Computed values

| Crystal | Symmetry | Case | Theory | Remark | Result |
|---|---|---|---|---|---|
| the gas-phase ion-pair formation e⁻ + Mo(PMe3)2 → Mo(PMe3)⁻ (as loosely held pieces) + PMe3⁺ + e⁻ | - | - | B2GP-PLYP-D3(BJ)//ωB97X-D3(BJ) | not checked against measurements | thermodynamic energy threshold E_thr at 0 K 8.67 eV |
| layered hexagonal GaN alloyed with Sr and Ge (4.17% and 4.17% of the cation sublattice, respectively), flat layers imposed | - | fully relaxed, single Ga44Sr2Ge2N48 SQS | r²SCAN+rVV10 | - | mean net Bader charge of Ga 1.69 e; mean net Bader charge of Sr 1.41 e; mean net Bader charge of Ge 2.09 e; mean net Bader charge of N -1.70 e |
| β-Si3N4(0001) with 6.0 Si-H and 6.0 NH per nm² | - | O atom (bonded to N of the surface) of reacted O3 (split into OH (with H from the slab, on Si), O (on Si) and O (on N)), coverage 0.67 per nm² | r²SCAN on r²SCAN+rVV10 geometries | other products may be lower; less sure, as electrons probably drifted into a level that the hole pulls down | Q_Bader of O (final state, incl. core-hole charge) -0.31 e; adsorbate Bader electron gain in the core-hole state (overstates charge transfer) 0.86 |
| Ga1 In1 O4 Zn1 | #10 | substitutional Li impurity at the Zn site adjacent to a substitutional F impurity at the O site, cation-ordered structure, O site coordinated by 3 In + 1 Zn, average distance 2.12 Å, total magnetic moment 1 μB for q = +1 and 0 μB for q = 0, metastable configuration for q = +1 | HSE06 + one-dimensional multiphonon theory | from an extrapolated curve; such values missed their lab check badly, and real capture can be far faster | hole capture cross-section σp at 300 K via direct multiphonon emission, defect charge q = 0 before capture 6e-17 cm²; hole capture cross-section σp at 150 K via direct multiphonon emission, defect charge q = 0 before capture 5.1e-18 cm²; hole capture cross-section σp at 450 K via direct multiphonon emission, defect charge q = 0 before capture 1.9e-16 cm²; nonradiative hole capture coefficient at 300 K, direct multiphonon emission, for a centre initially in charge state 0 4.9e-10 cm³/s; Ea of the hole-capture cross-section σp(T) around 300 K (initial charge state q = 0) 0.08 eV |
| cassiterite (SnO2) | - | substitutional Bi impurity at the Sn site, spin state with total moment 1 μB for defect charge 0 and 0 μB for defect charge -1 | HSE06 | such values missed their lab check | emission linewidth at 0 K for hole capture by the -1 charge state 0.51 eV |
| SiO2(101) (α-cristobalite, 4.9 NH2/nm²) | - | reaction N-H* + ZrCp(NMe2)3 → N-Zr(C5H5)(NMe2)2* + HNMe2 (first ligand exchange), cell area 1.63 nm² | HSE06-D3(BJ)//r²SCAN+rVV10 | not checked against measurements; the surface is metastable, as it has a lower form | reactant adsorption energy (negative if bound) -0.96 eV; overall reaction energy ΔE (isolated reactants → isolated products) -0.77 eV; reaction energy from separated reactants to separated products at the most favorable site found -0.89 eV; energy of the adsorbed products relative to the separated reactants, prior to desorption -0.99 eV; ΔE_des (gaseous product) 0.21 eV |
| 1,5-cyclooctadiene adsorbed on Rh(100) | - | cod: 1,5-cyclooctadiene | r²SCAN+rVV10//rev-vdW-DF2 | the same calculation in rev-vdW-DF2 missed its lab check on binding energies | adsorption free energy in the harmonic approximation at 200 °C and 10 Pa -1.51 eV; adsorption free energy in the harmonic approximation at 300 °C and 10 Pa -1.22 eV; adsorption free energy in the harmonic approximation at 400 °C and 10 Pa -0.93 eV |
| h-BN | - | N vacancy defect adjacent to a substitutional Mg impurity at the B site, at the measured lattice, charge +1, spin 1/2, about Cs symmetry, nucleus: B with 3 N at 1.42 to 1.44 Å, 1.42 Å from the atom with the most spin, mean of 2 alike | r²SCAN on HSE06 geometries | in a test radical the isotropic part was over 25% off the all-electron value | isotropic component of the boron-11 hyperfine interaction -13.8 MHz; A_dip(¹¹B) (A∥ = A_iso + 2A_dip) 2.39 MHz |
| bare In0.5Ga0.5As(110) | - | surface Ga atom (bonded to 3 As, and to C of the adsorbate; 0.2 Å below the adsorbate-free surface's top heavy atom) beside reacted GaMe3 (split into C2H6Ga (on As) and CH3 (on Ga)), coverage 0.69 per nm² | HSE06 ΔSCF on r²SCAN+rVV10 geometries | its lab check passed, but had no case like this; the alloy is an ordered stand-in; other products may be lower | Ga 2p3/2 relative binding energy (substrate line set to zero) -0.43 eV |
| loss of chlorine from Al(N(CH3)2)2Cl* to form Al(N(CH3)2)2* and Cl* on aluminum-terminated NiAl(100) | - | - | rev-vdW-DF2 | - | dTS(Al-Cl), breaking bond 3.32 Å; TS imaginary mode frequency with a frozen slab (absolute value) 45 cm⁻¹; net QTAIM charge on the adsorbate in the transition state -1.49 e; zero-point energy correction to the forward activation energy -0.05 eV |
| Al1 N1 | - | substitutional Ag impurity at the Al site, charge -1, spin 1/2, about C3v symmetry, nucleus: N with 4 Al at 1.91 Å, 5.19 Å from the atom with the most spin | r²SCAN on HSE06 geometries | in a test radical the isotropic part was over 25% off the all-electron value | isotropic part of the nitrogen-14 hyperfine tensor 7.54 MHz; dipolar hyperfine coupling T of ¹⁴N (A∥ = A_iso + 2T) 1.54 MHz |
| MoI4 adsorbed on Si-terminated Mo3Si(110) precovered with 14.8 H per nm² | - | 1.35 nm² cell | r²SCAN+rVV10//rev-vdW-DF2 | the same calculation in rev-vdW-DF2 missed its lab check on clean surfaces; the layer rearranges into a higher form than its reference, and a lower one may exist; an adsorbed state may be short-lived; it may split as it lands | weakening of adsorption relative to the clean surface (positive if weaker) 0.47 eV |